Calculated properties

## a-HfO2/a-InGa3Zn2O8 stack, Ga atom (bonded to 3 O at 1.82 to 1.87 Å and 1 N at 1.97 Å; bonded to the added N; 6.7 Å into the amorphous InGa3Zn2O8 from the interface) at an O vacancy with added N (charge +1; 6.7 Å into the amorphous InGa3Zn2O8 from the interface) in a stack
HSE06 results
remark: one small model of the interface; includes a wider rearrangement of the stack
net charge on Ga from ground-state IAO population analysis: 1.03 e

## SiO2/GaN (polar faces), Ga atom (bonded to 3 N at 1.89 to 2.00 Å and 1 O at 2.01 Å; 2.2 Å from the defect's centre; 0.4 Å into the GaN from the interface at the N face (000-1) of GaN) at interstitial H (charge +1; 2.5 Å into the GaN from the interface at the N face (000-1) of GaN) in a stack
HSE06 results
remark: one small model of the interface
net charge on Ga from ground-state IAO population analysis: 0.88 e

## amorphous Al2O3 on amorphous InGa3Zn2O8, Ga atom (bonded to 1 H at 1.65 Å and 3 O at 1.79 to 1.89 Å; bonded to the added H; 0.6 Å into the amorphous InGa3Zn2O8 from the interface) at an O vacancy with added 2 H (charge +2; 0.9 Å into the amorphous InGa3Zn2O8 from the interface) in a stack
HSE06 results
remark: one small model of the interface; includes a wider rearrangement of the stack
net charge on Ga from ground-state IAO population analysis: 0.96 e

## pseudomorphic Al0.25Ga0.75As/GaAs(001), Ga atom (bonded to 4 As at 2.46 Å; 0.7 Å into the Al0.25Ga0.75As from the interface) in a stack
HSE06 results
remark: one small model of the interface; the alloy is an ordered stand-in
net charge on Ga from ground-state IAO population analysis: 0.09 e

## amorphous SiO2 on β-Ga2O3(001), Ga atom (bonded to 4 O at 1.82 to 1.89 Å; 4.6 Å into the β-Ga2O3 from the interface) in a stack
HSE06 results
remark: one small model of the interface
net charge on Ga from ground-state IAO population analysis: 1.14 e

## Al2O3/In0.5Ga0.5As(001) stack (cation-terminated substrate), Ga atom (bonded to 2 O at 1.90 to 1.93 Å and 2 As at 2.42 to 2.47 Å; 1.0 Å into the In0.5Ga0.5As from the interface) in a stack
HSE06 results
remark: one small model of the interface; the alloy is an ordered stand-in
net charge on Ga from ground-state IAO population analysis: 0.61 e

## HfO2/Ga-terminated GaAs(001), Ga atom (bonded to 1 H at 1.55 Å, 1 O at 1.87 Å and 2 As at 2.43 to 2.44 Å; 0.6 Å into the GaAs from the interface) in a stack
HSE06 results
remark: one small model of the interface
net charge on Ga from ground-state IAO population analysis: 0.43 e

## Al2O3/As-terminated GaAs(001), Ga atom (bonded to 4 As at 2.44 to 2.51 Å; 2.3 Å into the GaAs from the interface) in a stack
HSE06 results
remark: one small model of the interface
net charge on Ga from ground-state IAO population analysis: 0.08 e

## Al2O3 (amorphous) on Ga2O3(-201) (β phase), Ga atom (bonded to 1 H at 1.74 Å and 3 O at 1.79 to 1.82 Å; bonded to the added H; 0.6 Å into the β-Ga2O3 from the interface) at an O vacancy with added H (charge +1; 1.0 Å into the β-Ga2O3 from the interface) in a stack
HSE06 results
remark: one small model of the interface; the glass has partly ordered
net charge on Ga from ground-state IAO population analysis: 1.06 e